Computed values

Q: What does r²SCAN give for threefold-coordinated C with one dangling bond and three C neighbours, near the SiO2/diamond(111) interface (0.9 Å into the diamond from interface 2) (remark: one site in one model; one charge is only metastable; the same calculation in HSE06 failed its lab check on Si and SiC)?
A: The transition level above valence band of diamond (+1/0) is -0.40 eV.